surface reaction CH3OH* → CH3O* + H* on the (111) face of iridium at an initial methylcyclopentadienyl (MeCp) coverage of 1.9 nm⁻², A = 1.61 nm² | harmonic transition-state theory on r2SCAN+rVV10//rev-vdW-DF2 (remark: the same calculation in rev-vdW-DF2 missed its lab check on clean surfaces' barriers; any barrier to entering the layer is left out) | log10(reaction probability per collision from the gas) at 300 °C, site blocking by the layer ignored: -2.4